First-principles data

(111) face of bare platinum, ordered monolayer of the phosphonic acid C2H7O3P (R-PO(OH)2 → RPO3H* + ½ H2, R = ethyl), 5 × 10¹⁴ molecules/cm², 1 per cell / rev-vdW-DF2 (remark: not checked against measurements) / work function of the uncoated surface: 5.99 eV
bare Ir(111), ordered monolayer of the thiol C6H5F9S (R-SH → RS* + ½ H2, R = 1H,1H,2H,2H-perfluorohexyl), 2.24 molecules per nm², 1 per cell / rev-vdW-DF2 (remark: not checked against measurements) / work function of the uncoated surface: 5.79 eV